In2GaAl3P2N4 (P1)
functional: DFT (PBE)
mean electron mass: 0.16 electron masses

In2GaPAs2 (I-4m2)
functional: PET-OMat-S+D3(BJ) (machine-learned potential)
lowest optical phonon at the zone centre (negative if imaginary): 52.69 cm⁻¹